Simulation summary

According to HSE, monoclinic Ag5Cl5F2 [C2/m] has a calculated band gap of 0.0 eV.